DFT results

AlCo₂Zr₂(010) surface [Immm, orthorhombic], 15.6 Å thin film by DFT-HSE06 → WF 4.0 eV
ordered Ba₀.₅Ca₀.₅(100) surface [P4/nmm, tetragonal], 7.0 Å thin film by HSE12s → WF 2.5 eV
Pd₄RuSc₅(110) surface [P4/mmm, tetragonal], 9.1 Å thin film by r2SCAN+SOC → WF 3.8 eV
Al₃CuFe₂, (110) surface slab, thickness t ≈ 8 Å by DFT-HSE06 (remark: doubtful) → WF 4.6 eV